First-principles data

Task: estimate the PET-OMat-S (machine-learned potential) result for the (100) surface of thallium nickel oxide (TlNiO3) [Pnma] (10.6 Å thick film).
Answer: surface energy 0.92 J/m²

Q: What does r2SCAN-L give for the (10-11) surface of D019 Ti3Sn [P63/mmc] (10.3 Å film) (remark: doubtful: it includes the strain energy of another functional's geometry)?
A: The surface energy is 1.87 J/m².

Task: estimate the r2SCAN+rVV10 result for the (010) surface of InGaB2As4 [P1] (7.4 Å thick film) (remark: doubtful: it includes the strain energy of another functional's geometry).
Answer: surface energy 0.73 J/m²

Q: What does PET-OMat-S (machine-learned potential) give for the (10-10) surface of scandium zirconium nitride (Sc2ZrN3) [P-3m1] (5.5 Å thick film)?
A: The surface energy is 2.45 J/m².

Q: What does HSE06 give for the (110) surface of lithium gallium silicide (LiGaSi) [F-43m] (22.6 Å thick film) (remark: doubtful: it includes the strain energy of another functional's geometry)?
A: The surface energy is 0.91 J/m².

Q: What does r²SCAN give for the (11-20) surface of intermetallic MnNiSn [P6_3/mmc] (4.3 Å thick film)?
A: The surface energy is 1.10 J/m².

Q: What does MACE-MPA-0 (machine-learned potential) give for the (110) surface of intermetallic Rh8Ni [I4/mmm] (5.6 Å thick film)?
A: The surface energy is 2.21 J/m².

Task: estimate the r²SCAN result for the (001) surface of intermetallic CaMg2Cu2 [C2/m] (10.0 Å thick film).
Answer: surface energy 0.90 J/m²

Task: estimate the r²SCAN result for the (110) surface of intermetallic Ti3NbRu4 [P4/mmm] (8.7 Å thick film).
Answer: surface energy 2.59 J/m²

Q: What does HSE06 give for the (010) surface of magnesium nickel silicide (MgNiSi) [Pnma] (5.9 Å thick film) (remark: doubtful: it includes the strain energy of another functional's geometry)?
A: The surface energy is 1.47 J/m².

Q: What does LDA give for the (010) surface of Bi3AsS3 [P2_1/m] (6.2 Å thick film) (remark: doubtful: it includes the strain energy of another functional's geometry)?
A: The surface energy is 0.74 J/m².

Task: estimate the SevenNet-0 (machine-learned potential) result for the (010) surface of YHOSe [P21/m] (11.8 Å film).
Answer: surface energy 0.56 J/m²

Q: What does vdW-DF give for the (100) surface of intermetallic Fe2Pt2Pd5 [C2/m] (8.2 Å thick film) (remark: doubtful: it includes the strain energy of another functional's geometry)?
A: The surface energy is 1.54 J/m².

Q: What does HSE06 give for the (001) surface of intermetallic MnPt3Cu [Cmcm] (7.7 Å thick film) (remark: not the ground state; doubtful: it includes the strain energy of another functional's geometry)?
A: The surface energy is 1.85 J/m².

Task: estimate the HSE03 result for the (010) surface of cesium chloride (CsCl2) [C2/m] (7.1 Å thick film) (remark: doubtful: it includes the strain energy of another functional's geometry).
Answer: surface energy 0.27 J/m²

Task: estimate the BLYP result for the (001) surface of ZrVSb [I4/mmm] (14.3 Å film) (remark: doubtful: it includes the strain energy of another functional's geometry).
Answer: surface energy 0.72 J/m²

Task: estimate the SevenNet-0 (machine-learned potential) result for the (11-20) surface of hafnium titanium phosphide (Hf3TiP4) [P3m1] (7.2 Å thick film).
Answer: surface energy 1.47 J/m²

Task: estimate the optB88-vdW result for the (110) surface of La2RuPd [Fm-3m] (12.6 Å film) (remark: doubtful: it includes the strain energy of another functional's geometry).
Answer: surface energy 1.16 J/m²

Q: What does HISS give for the (10-11) surface of copper silicide (Cu3Si2) [R-3m] (4.6 Å thick film) (remark: doubtful: it includes the strain energy of another functional's geometry)?
A: The surface energy is 1.04 J/m².

Task: estimate the r2SCAN+D3(BJ) result for the (010) surface of CuInS2 [Pnma] (9.5 Å film) (remark: doubtful: it includes the strain energy of another functional's geometry).
Answer: surface energy 0.69 J/m²

Q: What does vdW-DF-C09 give for the (001) surface of IrBi2 [C2/m] (5.8 Å film) (remark: doubtful: it includes the strain energy of another functional's geometry)?
A: The surface energy is 0.80 J/m².

Task: estimate the r²SCAN result for the (11-20) surface of SrNiGe2 [R-3m] (8.0 Å film).
Answer: surface energy 0.89 J/m²

Q: What does PET-OMAD-S+D3(BJ) (machine-learned potential) give for the (010) surface of Al3As2Sb [Pmn21] (12.4 Å film)?
A: The surface energy is 0.87 J/m².

Q: What does r²SCAN give for the (10-10) surface of intermetallic Zr6GaBi2 [P-62m] (6.6 Å thick film)?
A: The surface energy is 1.43 J/m².